DFT-PBEsol gives Al2BAs3 in P3m1 (+0.5% uniaxial strain along [0001]) a strain energy per atom of 0.256 meV per atom and a uniaxial stress (+ tensile, − compressive) of 0.859 GPa.

DFT-HSE06 gives Ni₃In₂Sn in R32, #155 (remark: doubtful) a mixing energy relative to NiSn and NiIn in the P63/mmc structure of -1.590 meV per atom.

PET-MAD-S 1.6 (machine-learned potential) predicts that Li4PbSb2 in R-3m has a cell volume per atom of 22 Å^3/atom.

optPBE-vdW predicts that ZrZnAl2 in P4/mmm has a density of states within about 0.4 eV of the Fermi energy of 0.265 states/eV per atom.

DFT-HSE06 gives Cd₂AgAu₅ in I4/mmm, #139 a bulk elastic modulus of 118 GPa.

DFT-PBEsol predicts that Sc₂NbZn in P4/mmm, #123 ((100) plane strained biaxially by -2.4%) has a density of states within about 0.2 eV of the Fermi energy of 0.894 states/eV per atom, a Fermi velocity averaged over the Fermi surface of 3.013 10⁵ m/s, a strain energy per atom of 11.32 meV per atom and an average of the two in-plane principal stresses (tension taken as positive) of -4.036 GPa.

DFT-r2SCAN gives FrAg₃S₂ in P3̄m1, #164 a mass per unit volume of 5.204 g/cc, a mean NN distance of 2.613 Å, a lattice constant a of 5.929 Å, a lattice parameter c of 6.402 Å and an average Ag-site bond length (2 nearest neighbors) of 2.385 Å.

DFT-PBEsol gives La₂TaNb₃Ru₆ in I4mm, #107 (remark: doubtful: the cell and its end members may not have kept one structure) a mixing energy relative to LaNb₂Ru₃ and LaTa₂Ru₃ in the P4/mmm structure of -0.501 meV per atom.

PET-OMat-S (machine-learned potential) predicts that MoCrB₂ in Amm2, #38 (remark: without LO-TO splitting) has a highest Γ-point phonon frequency of 751 cm⁻¹.

PET-OMAD-S (machine-learned potential) predicts that Pb₃SeTe₂ in P3̄m1, #164 has a shear modulus (VRH average) of 20.14 GPa, a Hill Young's modulus E_H of 52.22 GPa, a C11 of 69.03 GPa, a C12 of 21.87 GPa, a C13 of 36.90 GPa and a C33 of 54.93 GPa.

DFT-r2SCAN predicts that ordered AlAs₀.₅Sb₀.₅ in P3m1, #156 ((0001) plane strained biaxially by +0.5%) has an out-of-plane strain ε_⊥ for the (0001) orientation of -0.210 %.

PBEsol on HSE06 bands with spin–orbit coupling predicts that TaIrSi in F4̄3m, #216 (uniaxially strained by -1.5% along [111]) has a directionally averaged electron mobility at 300 K of 625.0 cm² V⁻¹ s⁻¹, an electron mobility along the stress direction at 300 K of 618.9 cm² V⁻¹ s⁻¹, an average electron mobility perpendicular to the stress at 300 K of 628.1 cm² V⁻¹ s⁻¹, a μ_p at 300 K (isotropic average) of 110.5 cm² V⁻¹ s⁻¹, a μ_p (∥ stress, 300 K) of 113.0 cm² V⁻¹ s⁻¹ and an average hole mobility perpendicular to the stress at 300 K of 109.2 cm² V⁻¹ s⁻¹.